Computed values

Ca<sub>3</sub>Cr<sub>2</sub>Si<sub>3</sub>O<sub>12</sub> [No. 230] was studied in r²SCAN+U, where its largest atomic moment equals 2.46 μB, its magnetisation equals 0.00 T and its lead of parallel spins over the best other order equals -1 meV per magnetic atom.
Within r²SCAN+rVV10, a (10-10)-oriented InGaO<sub>3</sub> II surface is found to have a surface energy of 1.4 J/m².
CaIrZn3 [P4/nmm] was studied in DFT (r2SCAN), where its density equals 7.40 g/cm³, its energy above competing phases equals 40 meV/atom, its cohesive energy equals 3.08 eV/atom and its states at Fermi level equals 0.42 per eV per atom.
Within DFT (r2SCAN), a neutral C vacancy in V8GaC4 [C2/m] is found to have a change of the net moment by a vacancy of 0.00 μB.
Within r²SCAN+rVV10, a (101)-oriented MgHg<sub>2</sub>Cd<sub>2</sub>Se<sub>5</sub> surface [No. 119] is found to have a surface energy of 0.5 J/m².
Within DFT (r2SCAN), Pt<sub>3</sub>Ga<sub>7</sub> [No. 229] is found to have a density of 10.48 g/cm³, an energy above competing phases of 9 meV/atom, a cohesive energy of 4.24 eV/atom and a states at Fermi level of 0.23 per eV per atom.
a (111)-oriented HfZrN surface [No. 31] was studied in DFT (r2SCAN), where its surface energy equals 2.1 J/m².
Li<sub>2</sub>CoSnO<sub>4</sub> [No. 10] (ion: Cu, by: interstitial, directions: 1) was studied in a learned potential (on structures that it relaxed and DFT didn't), where its migration barrier for interstitial Cu along the easiest path, by a learned potential equals 0.543 eV.
Within DFT (r2SCAN), ZnPtF<sub>6</sub> [No. 148] is found to have a density of 6.33 g/cm³, an energy above competing phases of -85 meV/atom and a cohesive energy of 3.48 eV/atom. Experiment gives it a density of 6.31 g/cm³ (LiSbF6 type, powder).
Cd2Sn2AsP3 [C2] was studied in hybrid DFT (HSE06), where its theoretical least direct gap equals 0.91 eV and its theoretical band gap with spin-orbit coupling equals 0.88 eV.
SrMg<sub>4</sub>Ag<sub>2</sub> [No. 136] was studied in DFT (r2SCAN), where its volume equals 24 Å³ per atom.
A Ni-on-Ti substitution (Ni<sub>Ti</sub>) in Sr<sub>2</sub>Ti<sub>3</sub>O<sub>8</sub> [No. 12] was studied in the study of a defect (r²SCAN, against HSE06's band edges), where its defect's formation energy in mid-gap, under the growth that favours it equals 1.05 eV and its defect's formation energy in mid-gap on its cheapest site, under the growth that favours it equals 1.05 eV.
TbWB<sub>4</sub> [No. 55] was studied in DFT (r2SCAN) (remark: 4f moments left out), where its magnetic moment equals 0.0 μB per atom.
Within DFT (LDA), CdAlAsSe [No. 160] is found to have a formation energy of -0.5 eV per atom.
Within r²SCAN+rVV10, zinc blende boron nitride is found to have a formation energy of -1.4 eV per atom. When it is measured, the formation enthalpy is -266.1 kJ/mol (cubic (c-BN), 298 K).
a (111)-oriented NaTl-type LiZn surface was studied in DFT (r2SCAN), where its surface energy equals 0.7 J/m².
Within r²SCANh, In₁₅ReSe₁₆S₈ [P1, triclinic] is found to have a theoretical band gap of 1.4 eV.
Within DFT (r2SCAN), TaMo<sub>4</sub>Si<sub>3</sub> [No. 140] is found to have a magnetic moment of 0.0 μB per atom.
Within DFT (r2SCAN), Ge12Si52C [Cmm2] (no spin) is found to have a formation energy of 0.1 eV per atom.
Hf<sub>3</sub>Ni<sub>4</sub>As<sub>4</sub> [No. 6] was studied in r²SCAN+rVV10, where its formation energy equals -0.8 eV per atom.
Within QSGW, ScSe2 [C2/m] is found to have a least direct gap by QSGW of 2.40 eV.
Within r²SCANh, Y<sub>3</sub>Ni<sub>6</sub>Zn<sub>5</sub> [No. 71] is found to have a volume of 16 Å³ per atom.
Ca<sub>2</sub>BeN<sub>2</sub> [No. 139] was studied in DD-RSH-CAM, where its theoretical band gap equals 2.5 eV.
MnFe<sub>5</sub>Al<sub>4</sub> [No. 12] was studied in DFT (r2SCAN), where its bulk modulus equals 120 GPa.